Computed values

gaseous SbCl3(SMe2), name: trichloro(dimethyl sulfide)antimony by ωB97M-V//ωB97X-D3(BJ) → S 3p contribution to the orbital from which the electron is removed in vertical ionisation 61 %, Cl 3p contribution to the orbital from which the electron is removed in vertical ionisation 14 %, Sb 5s contribution to the orbital from which the electron is removed in vertical ionisation 8 %, H 1s contribution to the orbital from which the electron is removed in vertical ionisation 7 %, Sb 5p contribution to the orbital from which the electron is removed in vertical ionisation 7 %, rms radius of the hole orbital for vertical ionization 2.4 Å